First-principles data

| crystal | symmetry | method | result |
|---|---|---|---|
| SrPdZn2Sn | Imm2, #44 | r2SCAN | unscreened free-electron (Drude) plasma energy 4.86 eV; lowest unscreened intraband plasma energy over electric-field directions 4.65 eV; position of the lowest plasmon resonance 11.48 eV; plasmonic quality factor −ε1/ε2 at 633 nm 0.21; solar absorptance of an opaque sample 38 %; T_lum (film thickness 10 nm) 25 % |
| Hf3Ni2PdAl3 | P-62m, #189 | r2SCAN | unscreened free-electron (Drude) plasma energy 2.98 eV; lowest unscreened intraband plasma energy over electric-field directions 1.13 eV; position of the lowest plasmon resonance 16.78 eV; solar absorptance of an opaque sample 43 %; T_lum (film thickness 10 nm) 15 %; spectral width of the indefinite-permittivity range 0.33 eV |
| YbZr2H7 | I4mm | r2SCAN | unscreened free-electron (Drude) plasma energy 2.67 eV; lowest unscreened intraband plasma energy over electric-field directions 0.54 eV; position of the lowest plasmon resonance 18.18 eV; solar absorptance of an opaque sample 52 %; T_lum (film thickness 10 nm) 41 %; spectral width of the indefinite-permittivity range 0.00 eV |
| Sr2Cu2Al3 | C2/m, #12 | r2SCAN | unscreened free-electron (Drude) plasma energy 4.27 eV; lowest unscreened intraband plasma energy over electric-field directions 3.54 eV; position of the lowest plasmon resonance 11.85 eV; plasmonic quality factor −ε1/ε2 at 633 nm 0.21; solar absorptance of an opaque sample 42 %; T_lum (film thickness 10 nm) 28 % |
| MnCuAuZn | F-43m, #216 | r2SCAN | unscreened free-electron (Drude) plasma energy 7.71 eV; position of the lowest plasmon resonance 12.57 eV; plasmonic quality factor −ε1/ε2 at 633 nm 2.4; solar absorptance of an opaque sample 25 %; T_lum (film thickness 10 nm) 56 %; mean ε2 over 800–2500 nm (interband only, no Drude term) 19 |
| Ba2Pt7Al12 | P-6, #174 | r2SCAN | unscreened free-electron (Drude) plasma energy 3.42 eV; lowest unscreened intraband plasma energy over electric-field directions 1.99 eV; position of the lowest plasmon resonance 16.55 eV; plasmonic quality factor −ε1/ε2 at 633 nm 0.14; solar absorptance of an opaque sample 41 %; T_lum (film thickness 10 nm) 29 % |
| Zr2Ni3Pt3 | Pmmm, #47 | r2SCAN | unscreened free-electron (Drude) plasma energy 2.24 eV; lowest unscreened intraband plasma energy over electric-field directions 1.90 eV; position of the lowest plasmon resonance 14.22 eV; solar absorptance of an opaque sample 41 %; T_lum (film thickness 10 nm) 10 %; spectral width of the indefinite-permittivity range 0.00 eV |
| Mg2Au2Al3 | C2/m, #12 | r2SCAN | unscreened free-electron (Drude) plasma energy 6.10 eV; lowest unscreened intraband plasma energy over electric-field directions 5.22 eV; position of the lowest plasmon resonance 15.30 eV; plasmonic quality factor −ε1/ε2 at 633 nm 0.40; solar absorptance of an opaque sample 32 %; T_lum (film thickness 10 nm) 19 % |
| Ba2Pt3AgGe4 | P-4m2, #115 | r2SCAN | unscreened free-electron (Drude) plasma energy 4.20 eV; lowest unscreened intraband plasma energy over electric-field directions 3.02 eV; position of the lowest plasmon resonance 12.46 eV; plasmonic quality factor −ε1/ε2 at 633 nm 0.67; solar absorptance of an opaque sample 40 %; T_lum (film thickness 10 nm) 39 % |
| Co3Pd | I4/mmm, #139 | r2SCAN | unscreened free-electron (Drude) plasma energy 6.71 eV; lowest unscreened intraband plasma energy over electric-field directions 6.63 eV; plasmonic quality factor −ε1/ε2 at 633 nm 0.48; solar absorptance of an opaque sample 29 %; T_lum (film thickness 10 nm) 20 %; spectral width of the indefinite-permittivity range 0.00 eV |
| FePd2Pt2 | I4/mmm, #139 | r2SCAN | unscreened free-electron (Drude) plasma energy 6.13 eV; plasmonic quality factor −ε1/ε2 at 633 nm 0.77; solar absorptance of an opaque sample 26 %; T_lum (film thickness 10 nm) 19 %; mean ε2 over 800–2500 nm (interband only, no Drude term) 61 |
| LaY3Pt2 | Pmc21, #26 | r2SCAN | unscreened free-electron (Drude) plasma energy 2.13 eV; lowest unscreened intraband plasma energy over electric-field directions 1.70 eV; position of the lowest plasmon resonance 12.35 eV; plasmonic quality factor −ε1/ε2 at 633 nm 0.14; solar absorptance of an opaque sample 46 %; T_lum (film thickness 10 nm) 31 % |
| Ta6CrGa2 | P-62m | r2SCAN | unscreened free-electron (Drude) plasma energy 3.90 eV; lowest unscreened intraband plasma energy over electric-field directions 2.52 eV; position of the lowest plasmon resonance 20.63 eV; solar absorptance of an opaque sample 43 %; T_lum (film thickness 10 nm) 19 %; spectral width of the indefinite-permittivity range 0.00 eV |
| Sc4SnCBi | Cmcm, #63 | r2SCAN | unscreened free-electron (Drude) plasma energy 2.13 eV; lowest unscreened intraband plasma energy over electric-field directions 2.01 eV; position of the lowest plasmon resonance 14.96 eV; solar absorptance of an opaque sample 55 %; T_lum (film thickness 10 nm) 29 %; spectral width of the indefinite-permittivity range 0.00 eV |
| Ti3Al | Pmmn | r2SCAN | unscreened free-electron (Drude) plasma energy 2.30 eV; lowest unscreened intraband plasma energy over electric-field directions 1.86 eV; position of the lowest plasmon resonance 16.66 eV; solar absorptance of an opaque sample 43 %; T_lum (film thickness 10 nm) 20 %; spectral width of the indefinite-permittivity range 0.00 eV |
| Sr2Cu3InGa4 | P-4m2, #115 | r2SCAN | unscreened free-electron (Drude) plasma energy 5.29 eV; lowest unscreened intraband plasma energy over electric-field directions 4.29 eV; position of the lowest plasmon resonance 12.52 eV; plasmonic quality factor −ε1/ε2 at 633 nm 0.68; solar absorptance of an opaque sample 33 %; T_lum (film thickness 10 nm) 34 % |
| BaCu4Zn9 | I4/mcm, #140 | r2SCAN | unscreened free-electron (Drude) plasma energy 4.24 eV; lowest unscreened intraband plasma energy over electric-field directions 3.98 eV; position of the lowest plasmon resonance 11.42 eV; plasmonic quality factor −ε1/ε2 at 633 nm 0.33; solar absorptance of an opaque sample 32 %; T_lum (film thickness 10 nm) 21 % |
| LaCu2GeN | Cmcm, #63 | r2SCAN | unscreened free-electron (Drude) plasma energy 4.55 eV; lowest unscreened intraband plasma energy over electric-field directions 3.98 eV; position of the lowest plasmon resonance 14.48 eV; plasmonic quality factor −ε1/ε2 at 633 nm 0.17; solar absorptance of an opaque sample 47 %; T_lum (film thickness 10 nm) 49 % |
| La2NiSi2 | C2/m | r2SCAN | unscreened free-electron (Drude) plasma energy 1.66 eV; lowest unscreened intraband plasma energy over electric-field directions 1.31 eV; position of the lowest plasmon resonance 13.78 eV; solar absorptance of an opaque sample 50 %; T_lum (film thickness 10 nm) 29 %; spectral width of the indefinite-permittivity range 0.00 eV |
| LiRuIn2 | Fm-3m | r2SCAN | unscreened free-electron (Drude) plasma energy 6.08 eV; position of the lowest plasmon resonance 11.60 eV; plasmonic quality factor −ε1/ε2 at 633 nm 0.45; solar absorptance of an opaque sample 36 %; T_lum (film thickness 10 nm) 35 %; mean ε2 over 800–2500 nm (interband only, no Drude term) 25 |
| MgNiAu2 | P4/mmm, #123 | r2SCAN | unscreened free-electron (Drude) plasma energy 5.19 eV; lowest unscreened intraband plasma energy over electric-field directions 3.92 eV; plasmonic quality factor −ε1/ε2 at 633 nm 0.24; solar absorptance of an opaque sample 35 %; T_lum (film thickness 10 nm) 20 %; spectral width of the indefinite-permittivity range 0.00 eV |
| HfCuP2 | P4/nmm, #129 | r2SCAN | unscreened free-electron (Drude) plasma energy 5.07 eV; lowest unscreened intraband plasma energy over electric-field directions 2.95 eV; position of the lowest plasmon resonance 19.62 eV; solar absorptance of an opaque sample 46 %; T_lum (film thickness 10 nm) 25 %; spectral width of the indefinite-permittivity range 0.00 eV |
| Ca6AuZn5 | Cmmm, #65 | r2SCAN | unscreened free-electron (Drude) plasma energy 5.18 eV; lowest unscreened intraband plasma energy over electric-field directions 4.84 eV; position of the lowest plasmon resonance 11.53 eV; plasmonic quality factor −ε1/ε2 at 633 nm 0.98; solar absorptance of an opaque sample 28 %; T_lum (film thickness 10 nm) 46 % |
| Sr3Ca3Au4 | Amm2 | r2SCAN | unscreened free-electron (Drude) plasma energy 2.89 eV; lowest unscreened intraband plasma energy over electric-field directions 2.70 eV; position of the lowest plasmon resonance 8.08 eV; plasmonic quality factor −ε1/ε2 at 633 nm 1.1; solar absorptance of an opaque sample 33 %; T_lum (film thickness 10 nm) 48 % |
| VCoNi2 | P4/mmm, #123 | r2SCAN | unscreened free-electron (Drude) plasma energy 3.60 eV; lowest unscreened intraband plasma energy over electric-field directions 3.48 eV; position of the lowest plasmon resonance 11.34 eV; plasmonic quality factor −ε1/ε2 at 633 nm 0.12; solar absorptance of an opaque sample 34 %; T_lum (film thickness 10 nm) 9 % |
| MgCoGa | Imma, #74 | r2SCAN | unscreened free-electron (Drude) plasma energy 4.68 eV; lowest unscreened intraband plasma energy over electric-field directions 4.23 eV; position of the lowest plasmon resonance 15.34 eV; plasmonic quality factor −ε1/ε2 at 633 nm 0.25; solar absorptance of an opaque sample 42 %; T_lum (film thickness 10 nm) 25 % |
| Y6Ru2Al | Immm, #71 | r2SCAN | unscreened free-electron (Drude) plasma energy 1.57 eV; lowest unscreened intraband plasma energy over electric-field directions 1.50 eV; position of the lowest plasmon resonance 11.82 eV; plasmonic quality factor −ε1/ε2 at 633 nm 0.06; solar absorptance of an opaque sample 42 %; T_lum (film thickness 10 nm) 21 % |
| Ta7Mo | R-3m, #166 | r2SCAN | unscreened free-electron (Drude) plasma energy 6.04 eV; lowest unscreened intraband plasma energy over electric-field directions 5.91 eV; position of the lowest plasmon resonance 22.55 eV; plasmonic quality factor −ε1/ε2 at 633 nm 0.21; solar absorptance of an opaque sample 33 %; T_lum (film thickness 10 nm) 32 % |
| NiTe | R-3m, #166 | r2SCAN+rVV10 | unscreened free-electron (Drude) plasma energy 4.90 eV; lowest unscreened intraband plasma energy over electric-field directions 3.98 eV; position of the lowest plasmon resonance 3.36 eV; optical transparency window width ΔE above the plasmon 0.00 eV; plasmonic quality factor −ε1/ε2 at 633 nm 0.94; solar absorptance of an opaque sample 37 % |
| PdAg2Au | P4/mmm | r2SCAN | unscreened free-electron (Drude) plasma energy 6.98 eV; lowest unscreened intraband plasma energy over electric-field directions 6.85 eV; plasmonic quality factor −ε1/ε2 at 633 nm 0.75; solar absorptance of an opaque sample 33 %; T_lum (film thickness 10 nm) 37 %; spectral width of the indefinite-permittivity range 0.00 eV |
| TiFe4Pt | F-43m, #216 | r2SCAN | unscreened free-electron (Drude) plasma energy 3.00 eV; position of the lowest plasmon resonance 19.24 eV; plasmonic quality factor −ε1/ε2 at 633 nm 0.12; solar absorptance of an opaque sample 38 %; T_lum (film thickness 10 nm) 18 %; mean ε2 over 800–2500 nm (interband only, no Drude term) 53 |
| Pd3Sb | I4/mmm, #139 | r2SCAN | unscreened free-electron (Drude) plasma energy 3.31 eV; lowest unscreened intraband plasma energy over electric-field directions 3.24 eV; position of the lowest plasmon resonance 13.95 eV; plasmonic quality factor −ε1/ε2 at 633 nm 0.39; solar absorptance of an opaque sample 34 %; T_lum (film thickness 10 nm) 20 % |